First-principles data

crystal & symmetry & system & theory & remark & result \\
\hline
diamond cubic Si & Fd-3m & Te on Si's site, charge +1, spin 1/2, about Td symmetry & PBEsol on HSE06 geometries & probably depends on the cell's size; sensitive to the k-mesh & net spin on all the Si atoms 0.97 electrons; net spin on all the Te atoms 0.03 electrons \\
perovskite-type SrTiO3 in which barium replaces 1 of the strontium atoms in 4 formula units & - & (001)-oriented film under +1% biaxial strain, space group Pm, pseudocubic axes with a ≤ b & DFT-LDA & not checked against measurements; for one orientation of the dopants & lattice constant a 3.918 Å; lattice constant b 3.918 Å; lattice constant c 3.851 Å; volume per formula unit 59.11 Å³; mean bond angle at the anions that join octahedra 173.9 degrees \\
a-InGaZnO4 (cooling rate 270 K/ps) & - & O atom (neighbours Ga at 1.92 Å (which has 6 O), In at 2.05 Å (5 O), Zn at 2.10 Å (5 O), In at 2.34 Å (5 O); 3.54 Å from the defect) at an O vacancy (charge +1; the missing O was bonded to 3 In and 1 Ga; nearest metals In at 2.1 Å, In at 2.3 Å, Ga at 2.7 Å, In at 2.8 Å and In at 3.6 Å) & LAK on r2SCAN geometries & a learned potential made the glass; it may ionize in a larger cell; this form is never the stable one in HSE06 & net s spin on the atom (in its PAW sphere) 0.005 electrons; net p spin on the atom (in its PAW sphere) 0.042 electrons \\
dissociation step CH(a) → C(a) + H(a) on Rh(111) with a pre-existing adlayer of 6.0 I atoms per nm² & - & 1.01 nm² of surface per periodic cell & r2SCAN+rVV10//rev-vdW-DF2 & the same calculation in rev-vdW-DF2 missed its lab check on clean surfaces' barriers; the slab's lower magnetic state isn't used & activation barrier from the adsorbed reactant 1.38 eV; reverse activation barrier from the separately adsorbed products 0.75 eV; energy of the transition state less that on the clean surface, both relative to the gas 0.96 eV \\
sapphire (aluminium oxide) & - & Ge_Al–V_Al pair, charge 0, spin 1, about C1 symmetry, nucleus: O with 3 Al at 1.87 to 1.94 Å, with the most spin, mean of 2 alike & r2SCAN on HSE06 geometries & the ground state is unsure & quadrupole coupling eQVzz/h of ¹⁷O -11.4 MHz; net spin on the atom (in its Voronoi cell) 0.706 electrons \\
gas-phase dissociation Rh(CO)(PMe3)⁺ → Rh(PMe3) + CO⁺ & - & - & ωB97M-V//ωB97X-D3(BJ) & not checked against measurements & dissociation energy at 0 K 9.68 eV \\
monoclinic zirconium oxide & P21/c & V_O–H_i pair, most stable configuration of each charge state & r2SCAN meta-GGA & not checked against measurements & relaxation volume (charge -2, Fermi level at the valence band top) 4.0 Å³; relaxation volume (charge -2, Fermi level at the conduction band bottom) 3.8 Å³ \\
LaCl3 (bulk) & P63/m & etch reaction LaCl3(s) + TMEDA(g) → LaCl3(TMEDA)(g) (TMEDA = tetramethylethylenediamine) & rev-vdW-DF2//r2SCAN+rVV10 & only r2SCAN+rVV10 has a lab check's verdict & overall reaction energy per atom removed 1.11 eV \\
molybdenum & Im-3m & Al–Al solute pair (both atoms on Mo lattice sites), supercell of 108 sites, pair distance 5.23 Å, ideal sites 5.23 Å apart, 2 shared host neighbours & r2SCAN meta-GGA & this method missed its lab check on indium's pairs in Cu and Ag; may not be converged with the k-mesh & binding energy (positive if they attract) 0.028 eV \\
aqueous [Au(S2O3)(H2O)]⁻ & - & linear, singlet, ligand bound by 1 S; ligand, in any protonation state: thiosulfate & ωB97M-V/SMD//B3LYP-D4 with no outer waters & - & HOMO energy -8.523 eV; LUMO energy (may be a diffuse state) 0.565 eV; continuum solvation energy -377.2 kJ/mol; dipole moment (about the center of mass) 24.05 D \\
Pd_5/α-cristobalite SiO2(101) with 4.9 single Si–OH groups per nm² & - & lowest in energy among the heaped or upright isomers & r2SCAN+rVV10 & may include a change of the surface itself; the program warned about an electronic state & shortest Pd-Pd distance within the cluster 2.53 Å; shortest distance to a surface O atom 2.24 Å; net Bader charge on the cluster 0.09 e; net Hirshfeld spin moment on the cluster 2.0 μB; adhesion energy against the free cluster frozen in this shape (positive if bound) 1.90 eV \\
anatase TiO2 & I41/amd & Pt on Ti's site, in the growth that favours it most, with chemical potentials relative to the elements of 0 eV for Pt and -7.8 eV for Ti & r2SCAN with HSE06 band edges & not checked against measurements & formation energy with Fermi level at valence band top (charge +3) -1.71 eV; formation energy with Fermi level at valence band top (charge +2) -0.96 eV; formation energy with Fermi level at valence band top (charge +1) 0.15 eV; formation energy with Fermi level at valence band top (charge 0) 1.45 eV; formation energy with Fermi level at valence band top (charge -1) 4.85 eV; formation energy with Fermi level at valence band top (charge -2) 7.99 eV \\
titanium mononitride & Fm-3m & suspended (100)-oriented film, 0.64 nm in thickness,, slab of 3 atomic layers, ordered F adlayer (5.6 atoms/nm²) on the top surface, 300 K, transport along [011] & PBEsol on rescaled r2SCAN geometries & not checked against measurements & ballistic conductance per width 7.58 G₀/nm; ballistic conductance per cross-sectional area 0.931 ×10¹⁵ S/m²; ratio to the bulk's ballistic conductance per area 0.734; ratio to the bulk's conductivity (at the same constant relaxation time) 0.645; ratio to the clean film's ballistic conductance (along the same crystal direction) 0.779 \\
Fd-3m Si_(1−x)In_x with x = 1.85% (9.2×10²⁰ substitutional In atoms per cm³) & - & periodically repeated neutral dopants, lattice constants fixed at the undoped r2SCAN values, no SOC & r2SCAN meta-GGA & the same calculation in HSE06 missed its lab check & theoretical change in the band gap on doping (between the host-like band edges) -0.244 eV \\
clean Ge(111)-2x2, adatom model & - & neutral B atom on Ge's site, cell cross-section 1.66 nm² parallel to the surface & r2SCAN+rVV10 & - & mean length of the B atom's bonds to the host (in an adatom's place) 2.16 Å; mean length of the B atom's bonds to the host (in the top atomic layer (a site that bears an adatom)) 2.18 Å; mean length of the B atom's bonds to the host (in the top atomic layer (a threefold site)) 2.05 Å; mean length of the B atom's bonds to the host (in the second atomic layer) 2.18 Å; mean length of the B atom's bonds to the host (in the third atomic layer) 2.12 Å; mean length of the B atom's bonds to the host (in the sixth atomic layer) 2.13 Å \\
atomic hydrogen adsorbed on the Ru(0001) surface at a cyclopentadienyl precoverage of 1.3 nm⁻² & - & 1.59 nm² of surface per periodic cell & rev-vdW-DF2 & this method missed its lab check on clean surfaces; the clean surface's cell may differ in width & change in adsorption energy from the clean surface (positive if weaker) 0.01 eV \\
a-In–Ga–Zn–O with cation ratio In:Ga:Zn = 3:1:2 & - & O atom (bonded to 1 In, 1 Ga and 1 Zn; 3.42 Å from the defect) at interstitial H (charge +1; as a hydroxyl; nearest metals Zn at 2.2 Å, Ga at 2.5 Å, Ga at 2.8 Å, Zn at 2.8 Å and In at 3.0 Å) & LAK on r2SCAN geometries & such values missed their lab check; a learned potential made the glass & quadrupole coupling C_Q of ¹⁷O 5.46 MHz \\
HfAl & Cmcm & Hf vacancy & r2SCAN meta-GGA & not checked against measurements; uses lower magnetic states in which it wasn't relaxed & migration volume (along a) 2.0 Å³; Vineyard attempt frequency (along a) 7.4 THz; magnitude of the saddle's imaginary frequency (along a) 1.7 THz \\
reaction of F⁻ with the SiH2(SiH3)–Br cluster model of halogen-etched Si that breaks the Si–Br bond in water & - & microsolvated by 3 extra waters, 1 mol/L etchant, associative route & LC-ωPBE-D3(BJ)/SMD//B3LYP-D4 & this method missed its lab check & Gibbs energy of the reactant complex relative to the separated reactants (25 °C) 34.0 kJ/mol; Gibbs energy of the intermediate relative to the separated reactants (adduct, 25 °C) -22.3 kJ/mol; Gibbs energy of the product complex relative to the separated reactants (25 °C) -41.0 kJ/mol \\
clean Cu(111) & - & reaction Ru(tmm)(CO)3 → Ru(tmm)(CO)2* + CO* (Ru(tmm)(CO)3 = tricarbonyl(trimethylenemethane)ruthenium) at a full inhibitor layer of 1,3-dimethylimidazol-2-ylidene (bound by IMe → C5H7N2* + ½ H2; 3.4 per nm²), cell footprint 1.48 nm² & r2SCAN+rVV10 & not checked against measurements & reaction energy (from the separated reactants to the adsorbed products) -0.30 eV \\
gas-phase dissociative electron attachment e⁻ + GaMe2(OtBu) → GaMe(OtBu) + CH3⁻ & - & - & B2GP-PLYP-D3(BJ)//ωB97X-D3(BJ) & not checked against measurements & thermochemical threshold energy at 0 K 3.14 eV \\
C15 V2Ta & Fd-3m & at the r2SCAN equilibrium geometry & HSE06 hybrid DFT & - & product ρλ of resistivity and mean free path (constant mean free path) 10.7 ×10⁻¹⁶ Ω m² \\
aqueous [TiF2(H2O)4]²⁺ & - & octahedral, singlet & B3LYP-D4/C-PCM with no outer waters & - & O-H bond length of the most positive H 0.976 Å; zero-point energy 273.3 kJ/mol; coordination number of Ti 6 \\
a-In–Ga–Zn–O with cation ratio In:Ga:Zn = 1:1:2 & - & Zn atom (bonded to 5 O at 1.92 to 2.33 Å), defect-free, melt-quenched sample 4 & HSE06 on r2SCAN geometries & such values missed their lab check; a learned potential made the glass; the sign means little, as η is near 1 & quadrupole coupling C_Q of ⁶⁷Zn 26.6 MHz \\